Computed values

Pd6Ga8Al in R-3, neutral Ga interstitial, 30-atom cell / r²SCAN / maximum displacement of a host atom from its unrelaxed position: 0.331 Å
Cs2UO2Cl4 in C2/m, neutral Cs vacancy, 36-atom cell / HSE / calculated maximum bandgap in the neighbourhood of the Fermi energy: 3.937 eV / calculated HOMO-LUMO energy gap ΔEHL: 0.000 eV / total spin magnetic moment of the cell: 1 μB / largest atomic spin magnetic moment: 0.100 μB
LaNiAgSi2 in P4/nmm, neutral La vacancy, 30-atom cell / HSE / near-Fermi-level density of states (DOS, window half-width ≈ 0.4 eV): 0.335 states/eV per atom
FeNi₅Pd₂ in I4/mmm, #139, neutral Ni vacancy (next to 4 Fe and 8 Ni), 32-atom cell, from the pure elements / GGA-PBEsol / E_f: 2.02 eV